Computed values

Mg-Zr-Pd compound MgZr<sub>2</sub>Pd<sub>3</sub> [P-3m1, trigonal]; r2SCAN; occupation n_4d per Zr atom: 3.0; zirconium 4d band centre (filled states only, Fermi level at zero): -2.56 eV; occupation n_4d per Pd atom: 9.3; palladium 4d band centre (filled states only, Fermi level at zero): -3.74 eV
Cs<sub>6</sub>Au<sub>3</sub>Br<sub>2</sub>Cl [C2/m, monoclinic]; r2SCAN+rVV10; occupation n_3p per Cl atom: 5.8; centroid of the occupied Cl 3p PDOS (E<sub>VBM</sub> = 0): -1.77 eV
C<sub>19</sub>H<sub>16</sub>ClNO<sub>2</sub> [P-1, triclinic]; r2SCAN+rVV10; occupation n_2p per C atom: 2.8; centroid of the occupied C 2p PDOS (E<sub>VBM</sub> = 0): -4.66 eV; occupation n_1s per H atom: 0.7; centroid of the occupied H 1s PDOS (E<sub>VBM</sub> = 0): -5.19 eV; occupation n_2p per O atom: 4.5; centroid of the occupied O 2p PDOS (E<sub>VBM</sub> = 0): -3.98 eV
lanthanum manganese antimonide (LaMn<sub>4</sub>Sb<sub>12</sub>) [Im-3, cubic]; r2SCAN; occupation n_5d per La atom: 2.1; lanthanum 5d band centre (filled states only, Fermi level at zero): -2.88 eV; occupation n_4f per La atom: 0.2; lanthanum 4f band centre (filled states only, Fermi level at zero): -1.59 eV; occupation n_3d per Mn atom: 5.6; manganese 3d band centre (filled states only, Fermi level at zero): -3.26 eV
C<sub>12</sub>H<sub>9</sub>GdN<sub>2</sub>O<sub>8</sub> [Cc, monoclinic]; r2SCAN+rVV10; occupation n_2p per N atom: 3.5; centroid of the occupied N 2p PDOS (E<sub>VBM</sub> = 0): -4.44 eV; occupation n_1s per H atom: 0.5; centroid of the occupied H 1s PDOS (E<sub>VBM</sub> = 0): -6.75 eV; occupation n_5d per Gd atom: 1.2; centroid of the occupied Gd 5d PDOS (E<sub>VBM</sub> = 0): -4.19 eV
Mg-Ag-Ga compound MgAg<sub>6</sub>Ga<sub>2</sub> [C2/m, monoclinic]; r2SCAN; occupation n_4d per Ag atom: 9.8; silver 4d band centre (filled states only, Fermi level at zero): -5.20 eV; occupation n_4s per Ga atom: 1.5; gallium 4s band centre (filled states only, Fermi level at zero): -6.46 eV; occupation n_4p per Ga atom: 2.9; gallium 4p band centre (filled states only, Fermi level at zero): -3.18 eV
calcium iron chromium oxide (Ca<sub>4</sub>Fe<sub>3</sub>CrO<sub>10</sub>) [P2<sub>1</sub>/c, monoclinic]; r2SCAN+U; occupation n_3d per Fe atom: 5.7; centroid of the occupied Fe 3d PDOS (E<sub>VBM</sub> = 0): -6.20 eV; occupation n_3d per Cr atom: 4.1; centroid of the occupied Cr 3d PDOS (E<sub>VBM</sub> = 0): -2.51 eV; occupation n_2p per O atom: 5.2; centroid of the occupied O 2p PDOS (E<sub>VBM</sub> = 0): -3.34 eV
potassium uranium plutonium selenide (K<sub>2</sub>UPuSe<sub>4</sub>) [P2/m, monoclinic]; r2SCAN+rVV10; occupation n_5f per Pu atom: 5.4; plutonium 5f band centre (filled states only, Fermi level at zero): -1.19 eV; occupation n_4p per Se atom: 4.7; selenium 4p band centre (filled states only, Fermi level at zero): -3.38 eV
Ho<sub>2</sub>Si<sub>4</sub>CN<sub>6</sub> [P2<sub>1</sub>/c, monoclinic]; r2SCAN; occupation n_2p per N atom: 4.4; centroid of the occupied N 2p PDOS (E<sub>VBM</sub> = 0): -2.72 eV
C<sub>5</sub>H<sub>5</sub>AgClN<sub>5</sub>O<sub>4</sub> [P-1, triclinic]; r2SCAN+rVV10; occupation n_2p per N atom: 3.4; centroid of the occupied N 2p PDOS (E<sub>VBM</sub> = 0): -5.23 eV; occupation n_1s per H atom: 0.5; centroid of the occupied H 1s PDOS (E<sub>VBM</sub> = 0): -6.86 eV; occupation n_3p per Cl atom: 1.4; centroid of the occupied Cl 3p PDOS (E<sub>VBM</sub> = 0): -8.39 eV
Ba-In-Sn compound Ba<sub>3</sub>In<sub>7</sub>Sn<sub>4</sub> [C2/m, monoclinic]; r2SCAN; occupation n_5p per Ba atom: 6.0; barium 5p band centre (filled states only, Fermi level at zero): -14.31 eV; occupation n_5s per In atom: 1.4; indium 5s band centre (filled states only, Fermi level at zero): -5.07 eV; occupation n_5p per In atom: 2.0; indium 5p band centre (filled states only, Fermi level at zero): -3.22 eV
InSbTe<sub>3</sub> [P2<sub>1</sub>/m, monoclinic]; r2SCAN+rVV10; occupation n_5s per Te atom: 1.8; tellurium 5s band centre (filled states only, Fermi level at zero): -11.06 eV; occupation n_5p per Te atom: 4.3; tellurium 5p band centre (filled states only, Fermi level at zero): -2.55 eV
Y-Pt-Sn compound YPt<sub>9</sub>Sn<sub>2</sub> [P4/mmm, tetragonal]; r2SCAN; occupation n_5p per Sn atom: 2.5; tin 5p band centre (filled states only, Fermi level at zero): -5.31 eV
Ag<sub>4</sub>GeP<sub>10</sub> [R3m, rhombohedral]; r2SCAN; occupation n_4d per Ag atom: 9.8; silver 4d band centre (filled states only, Fermi level at zero): -4.75 eV; occupation n_4s per Ge atom: 1.7; germanium 4s band centre (filled states only, Fermi level at zero): -8.50 eV; occupation n_4p per Ge atom: 2.4; germanium 4p band centre (filled states only, Fermi level at zero): -3.85 eV
TiVMoRh [P4mm]; r2SCAN; occupation n_4d per Rh atom: 8.3; rhodium 4d band centre (filled states only, Fermi level at zero): -3.42 eV
YPd4In2Ga [R-3m]; r2SCAN; occupation n_5p per In atom: 2.1; indium 5p band centre (filled states only, Fermi level at zero): -3.23 eV; occupation n_4s per Ga atom: 1.1; gallium 4s band centre (filled states only, Fermi level at zero): -7.31 eV; occupation n_4p per Ga atom: 2.1; gallium 4p band centre (filled states only, Fermi level at zero): -3.98 eV
Cu(CO)(HSO4) [P2_1/c, #14]; r2SCAN+rVV10; occupation n_3d per Cu atom: 9.6; centroid of the occupied Cu 3d PDOS (E<sub>VBM</sub> = 0): -0.75 eV; occupation n_1s per H atom: 0.4; centroid of the occupied H 1s PDOS (E<sub>VBM</sub> = 0): -9.83 eV; occupation n_2p per C atom: 2.1; centroid of the occupied C 2p PDOS (E<sub>VBM</sub> = 0): -6.01 eV
lanthanum platinum bismuth antimonide (La<sub>2</sub>Pt<sub>4</sub>BiSb<sub>3</sub>) [P-4m2, tetragonal]; r2SCAN; occupation n_5p per Sb atom: 3.4; antimony 5p band centre (filled states only, Fermi level at zero): -4.11 eV
Pb<sub>6</sub>(Te<sub>2</sub>O<sub>6</sub>)(TeO<sub>3</sub>)<sub>2</sub>Br<sub>4</sub> [C2/m, monoclinic]; r2SCAN; occupation n_5p per Te atom: 2.0; centroid of the occupied Te 5p PDOS (E<sub>VBM</sub> = 0): -4.24 eV; occupation n_4p per Br atom: 5.5; centroid of the occupied Br 4p PDOS (E<sub>VBM</sub> = 0): -1.21 eV; occupation n_2p per O atom: 4.9; centroid of the occupied O 2p PDOS (E<sub>VBM</sub> = 0): -2.77 eV
europium palladium silicide (EuPd<sub>2</sub>Si<sub>2</sub>) [I4/mmm, tetragonal]; r2SCAN; occupation n_5d per Eu atom: 1.8; europium 5d band centre (filled states only, Fermi level at zero): -3.26 eV; occupation n_4f per Eu atom: 6.7; europium 4f band centre (filled states only, Fermi level at zero): -0.37 eV; occupation n_4d per Pd atom: 9.2; palladium 4d band centre (filled states only, Fermi level at zero): -3.80 eV
La-Au-Al compound La<sub>2</sub>AuAl<sub>2</sub> [C2/m, monoclinic]; r2SCAN; occupation n_3p per Al atom: 2.2; aluminum 3p band centre (filled states only, Fermi level at zero): -1.84 eV
C<sub>17</sub>H<sub>19</sub>ClN<sub>2</sub>S [Pc, monoclinic]; r2SCAN+rVV10; occupation n_3p per S atom: 3.9; centroid of the occupied S 3p PDOS (E<sub>VBM</sub> = 0): -2.60 eV; occupation n_3p per Cl atom: 5.7; centroid of the occupied Cl 3p PDOS (E<sub>VBM</sub> = 0): -0.67 eV
Zr-Ga compound ZrGa<sub>2</sub> [I4<sub>1</sub>/amd, tetragonal]; r2SCAN; occupation n_4d per Zr atom: 3.2; zirconium 4d band centre (filled states only, Fermi level at zero): -2.34 eV; occupation n_4s per Ga atom: 1.1; gallium 4s band centre (filled states only, Fermi level at zero): -6.62 eV; occupation n_4p per Ga atom: 2.1; gallium 4p band centre (filled states only, Fermi level at zero): -3.41 eV
La-Y-Bi compound La<sub>3</sub>YBi<sub>4</sub> [Cmmm, orthorhombic]; r2SCAN+rVV10; occupation n_6p per Bi atom: 3.8; bismuth 6p band centre (filled states only, Fermi level at zero): -1.84 eV
titanium tantalum germanide (Ti<sub>4</sub>Ta<sub>2</sub>Ge<sub>5</sub>) [Ibam, orthorhombic]; r2SCAN; occupation n_3d per Ti atom: 2.9; titanium 3d band centre (filled states only, Fermi level at zero): -1.81 eV; occupation n_5d per Ta atom: 4.2; tantalum 5d band centre (filled states only, Fermi level at zero): -2.79 eV; occupation n_4s per Ge atom: 1.4; germanium 4s band centre (filled states only, Fermi level at zero): -9.31 eV
Ra2CuTeO6 [#12]; r2SCAN+U; occupation n_3d per Cu atom: 9.2; centroid of the occupied Cu 3d PDOS (E<sub>VBM</sub> = 0): -3.36 eV; occupation n_5s per Te atom: 0.7; centroid of the occupied Te 5s PDOS (E<sub>VBM</sub> = 0): -9.19 eV; occupation n_5p per Te atom: 1.2; centroid of the occupied Te 5p PDOS (E<sub>VBM</sub> = 0): -5.10 eV
Ba<sub>2</sub>ZnGeN [P2<sub>1</sub>/m, monoclinic]; r2SCAN+rVV10; occupation n_4p per Ge atom: 3.8; germanium 4p band centre (filled states only, Fermi level at zero): -1.09 eV; occupation n_2p per N atom: 4.7; nitrogen 2p band centre (filled states only, Fermi level at zero): -1.54 eV
Y<sub>10</sub>Ge<sub>3</sub>Bi<sub>3</sub> [P-62m, hexagonal]; r2SCAN; occupation n_4d per Y atom: 2.1; yttrium 4d band centre (filled states only, Fermi level at zero): -1.90 eV; occupation n_4s per Ge atom: 1.4; germanium 4s band centre (filled states only, Fermi level at zero): -8.45 eV; occupation n_4p per Ge atom: 3.2; germanium 4p band centre (filled states only, Fermi level at zero): -2.21 eV
cerium zirconium selenide (Ce<sub>2</sub>ZrSe<sub>5</sub>) [Pnma, orthorhombic]; r2SCAN; occupation n_5d per Ce atom: 1.8; occupation n_4f per Ce atom: 1.2; centroid of the occupied Ce 4f PDOS (E<sub>VBM</sub> = 0): -0.31 eV; occupation n_4d per Zr atom: 2.6; occupation n_4p per Se atom: 4.6; centroid of the occupied Se 4p PDOS (E<sub>VBM</sub> = 0): -2.92 eV
Ti-Ga-Al compound Ti<sub>6</sub>GaAl [P-6m2, hexagonal]; r2SCAN; occupation n_3d per Ti atom: 2.9; titanium 3d band centre (filled states only, Fermi level at zero): -1.20 eV; occupation n_4s per Ga atom: 1.2; gallium 4s band centre (filled states only, Fermi level at zero): -6.85 eV; occupation n_4p per Ga atom: 2.7; gallium 4p band centre (filled states only, Fermi level at zero): -2.47 eV
titanium nickel platinum germanide (Ti<sub>2</sub>NiPtGe<sub>2</sub>) [Pm, monoclinic]; r2SCAN; occupation n_3d per Ti atom: 2.8; centroid of the occupied Ti 3d PDOS (E<sub>VBM</sub> = 0): -1.95 eV; occupation n_3d per Ni atom: 8.8; centroid of the occupied Ni 3d PDOS (E<sub>VBM</sub> = 0): -2.54 eV; occupation n_5d per Pt atom: 8.8; centroid of the occupied Pt 5d PDOS (E<sub>VBM</sub> = 0): -4.33 eV
Ti<sub>4</sub>VSiSb<sub>2</sub> [I4/mcm, tetragonal]; r2SCAN; occupation n_3d per Ti atom: 3.1; titanium 3d band centre (filled states only, Fermi level at zero): -1.69 eV; occupation n_3d per V atom: 4.1; vanadium 3d band centre (filled states only, Fermi level at zero): -1.71 eV; occupation n_3p per Si atom: 3.1; silicon 3p band centre (filled states only, Fermi level at zero): -3.73 eV